| crystal | symmetry | system | theory | average nearest-neighbor distance ⟨dNN⟩ [Å] | film thickness (nucleus to nucleus) [Å] | shortest interatomic contact [Å] |
|---|---|---|---|---|---|---|
| RhMoZr6 (100) | #139 | thickness t = 11.6 Å | r²SCAN | 2.832 | 9.286 | 2.698 |
| RuCoCuAl | F-43m | (110) surface, 8.2 Å film | PBEsol | 2.490 | 6.820 | 2.471 |